{"compound": "RuPt4Al2", "space_group": "I4mm", "method": "DFT-r2SCAN", "D(E) averaged from about 0.4 eV below to about 0.4 eV above E_F [states/eV per atom]": 0.738}
{"compound": "ordered Ta0.5Nb0.5W", "space_group": "Pmmm, #47", "system": "neutral Ta vacancy defect, cell size N_atoms = 32", "method": "DFT-r2SCAN", "D(E) averaged from about 0.4 eV below to about 0.4 eV above E_F [states/eV per atom]": 0.701}
{"compound": "Ti6NO2", "space_group": "P-31m, #162", "system": "neutral B interstitial, cell size N_atoms = 27", "method": "BLYP", "D(E) averaged from about 0.4 eV below to about 0.4 eV above E_F [states/eV per atom]": 0.583}
{"compound": "Ni5GeAs", "space_group": "P4/mmm", "method": "MS-PBEl", "D(E) averaged from about 0.4 eV below to about 0.4 eV above E_F [states/eV per atom]": 0.543}
{"compound": "NbV2Sn2S10", "space_group": "P-3m1, #164", "system": "Sn-site Sb, substitution level 1/6", "method": "HSE06+D3(BJ)", "D(E) averaged from about 0.4 eV below to about 0.4 eV above E_F [states/eV per atom]": 0.255, "spin polarization near the Fermi level [%]": 51.50, "total spin magnetic moment of the cell [μ_B]": 7.559, "largest on-site spin moment [μ_B]": 1.185}
{"compound": "Zr2V3Pt", "space_group": "P63/mmc, #194", "method": "HSEsol", "D(E) averaged from about 0.4 eV below to about 0.4 eV above E_F [states/eV per atom]": 0.595}
{"compound": "L12-ordered Fe3Pt", "method": "DFT-HSE06", "remark": "doubtful: the cells may be in different spin or electronic states, so their differences needn't come from the stated change", "D(E) averaged from about 0.4 eV below to about 0.4 eV above E_F [states/eV per atom]": 0.637, "spin polarization near the Fermi level [%]": -71.73}
{"compound": "NbSn2", "space_group": "I4/mcm, #140", "method": "SOGGA", "D(E) averaged from about 0.4 eV below to about 0.4 eV above E_F [states/eV per atom]": 0.601}